Simulation summary

[r2SCAN+rVV10] Lu₂AsTe (space group R3̄m, no. 166): total magnetic moment per atom = 0.00 μB per atom
[r2SCAN+rVV10] ScWOs (space group Cmcm, no. 63): total magnetic moment per atom = 0.00 μB per atom
[DFT-r2SCAN] Mn₆Ga₂₉ (space group P1̄, no. 2): total magnetic moment per atom = 0.00 μB per atom
[DFT-r2SCAN] L10 PtZn (space group P4/mmm, no. 123): total magnetic moment per atom = 0.00 μB per atom
[r2SCAN+U] SmTiO₃ (space group Pnma, no. 62) (remark: 4f moments left out): total magnetic moment per atom = 0.20 μB per atom
[r2SCAN+rVV10] Zr₃GeTe₃ (space group I4₁32, no. 214): total magnetic moment per atom = 0.00 μB per atom
[DFT-r2SCAN] ThCoC₂ (space group Amm2, no. 38): total magnetic moment per atom = 0.00 μB per atom
[r2SCAN+rVV10] Pb8Sn7IrTe16 (space group Cm): total magnetic moment per atom = 0.00 μB per atom
[DFT-r2SCAN] AgHf₇O₁₆ (space group P1, no. 1) (remark: the magnetic order is undecided): total magnetic moment per atom = 0.04 μB per atom
[r2SCAN0] tetragonal BaO2 (space group I4/mmm): total magnetic moment per atom = 0.00 μB per atom
[r2SCAN+rVV10] K₂PbTe₂ (space group Cmc2₁, no. 36): total magnetic moment per atom = 0.00 μB per atom
[r2SCAN+D4] SnAsTe₃ (space group R3m, no. 160): total magnetic moment per atom = 0.00 μB per atom